Simulation summary

When monoclinic Mg2SnPbS2Se2 [Cm] (-1% strain applied along the [001] axis) is calculated with r²SCAN+rVV10+SOC, the energy relative to the unstrained structure is 0.417 meV atom⁻¹ and the longitudinal stress in uniaxial tension (+) or compression (−) is -0.581 GPa.

We ran r2SCAN meta-GGA on trigonal LaTiTaO6 [P-31c] (-0.5% biaxial strain parallel to (0001)) and found that its energy relative to the unstrained structure is 0.673 meV atom⁻¹ and its mean in-plane stress σ∥ (positive = tensile) is -1.601 GPa.

We ran DFT (PBEsol) on trigonal MgCd2S3 [P-3m1] (biaxially strained by +4.5% in the (0001) plane, cell otherwise fixed) and found that its energy relative to the unstrained structure is 40.84 meV atom⁻¹ and its mean in-plane stress σ∥ (positive = tensile) is 6.955 GPa.

When Sc2InAlN4 [P4mm] (+2.25% biaxial strain in the (001) plane) is calculated with r2SCAN meta-GGA, the energy relative to the unstrained structure is 11.54 meV atom⁻¹ and the mean in-plane stress σ∥ (positive = tensile) is 7.251 GPa.

When trigonal CsCdTlCl6 [P312] (-1.5% biaxial strain parallel to (0001)) is calculated with MACE-MPA-0 (machine-learned potential), the energy relative to the unstrained structure is 1.609 meV atom⁻¹ and the mean in-plane stress σ∥ (positive = tensile) is -0.456 GPa.

We ran rMS-RPBEl on monoclinic AlB5P5As [Pm] (uniaxial ε_[010] = +2%, ε⊥ = 0) and found that its energy relative to the unstrained structure is 4.643 meV atom⁻¹ and its longitudinal stress in uniaxial tension (+) or compression (−) is 5.664 GPa.

When monoclinic Ag2HgCl2Br2 [C2] (+2.25% [001]/[010] shear strain) is calculated with DFT (PBEsol), the energy relative to the unstrained structure is 0.224 meV atom⁻¹ and the shearing stress is 0.110 GPa.

We ran r²SCAN+rVV10 on rocksalt InN [Fm-3m] (+1% strain applied along the [111] axis) and found that its energy relative to the unstrained structure is 1.166 meV atom⁻¹ and its longitudinal stress in uniaxial tension (+) or compression (−) is 3.212 GPa.

We ran DFT (PBEsol) on orthorhombic Li2GeSe3 [Imm2] (biaxially strained by +2% in the (001) plane, cell otherwise fixed) and found that its energy relative to the unstrained structure is 4.034 meV atom⁻¹ and its mean in-plane stress σ∥ (positive = tensile) is 1.338 GPa.

When A15 Ta3Au (-0.5% strain applied along the [001] axis) is calculated with EAM (force field), the energy relative to the unstrained structure is 0.324 meV atom⁻¹ and the longitudinal stress in uniaxial tension (+) or compression (−) is -1.098 GPa.

When cubic TiFeCoSi [F-43m] (+1.5% biaxial strain parallel to (001)) is calculated with MACE-MPA-0 (machine-learned potential), the energy relative to the unstrained structure is 6.313 meV atom⁻¹ and the mean in-plane stress σ∥ (positive = tensile) is 5.777 GPa.

We ran Tersoff (force field) on 6H-SiC [P63mc] (+1% biaxial strain in the (10-10) plane, other dimensions held) and found that its energy relative to the unstrained structure is 3.677 meV atom⁻¹ and its mean in-plane stress σ∥ (positive = tensile) is 5.718 GPa.